First-principles data

Zn3Ta2O8 (C2/c) by mBEEF (remark: doubtful: it includes the strain energy of another functional's geometry) -> energy of formation -2.40 eV/atom